Computed values

PbI2 (0001) [4H polytype] on top of As2Te3 (001) by r2SCAN+rVV10 → work of separation 0.216 J/m², shortest distance across 3.66 Å, interface dipole -0.114 eV
Pt (110) on top of orthorhombic CaSnO3 (010), coincidence cell 4 by r2SCAN+rVV10 (remark: this method failed a lab check: work of separation) → work of separation 2.01 J/m²
AlN (10-10) on top of hexagonal CdSe (10-10) by r2SCAN+rVV10 → work of separation 1.08 J/m², shortest distance across 2.22 Å, interface dipole -0.675 eV
HfGe2 (001) on top of SrO (100), coincidence cell 2 by r2SCAN+rVV10 (remark: this method failed a lab check: work of separation) → work of separation 1.28 J/m²